Calculated properties

Compound, System, Theory, Remark, Length of the shortest hafnium–oxygen bond [angstrom], Maximum Hf–O bond length [angstrom], Hafnium–fluorine bond distance to the adsorbate [angstrom]
amorphous HfO2 with 6.7 OH per nm², "surface Hf atom (bonded to 6 O, and to F of the adsorbate; 3.3 Å below the adsorbate-free surface's top heavy atom) beside intact adsorbed BF3, coverage 0.84 per nm²", r2SCAN+rVV10, "one small patch, and a learned potential made the glass; a bond of the surface opens", 1.99, 2.32, 2.28